Calculated properties

Rb2ZnCl4 [I4/mmm] / PBEsol / conduction-band effective mass 0.51 m_0
YAlPAs [R3m, no. 160] / PBEsol / conduction-band effective mass 1.37 m_0
K2HgTe [Fm-3m] / LDA / conduction-band effective mass 0.32 m_0
KMg$_{4}$Sb$_{3}$ [R$\bar{3}$m, no. 166] / r2SCAN / conduction-band effective mass 0.30 m_0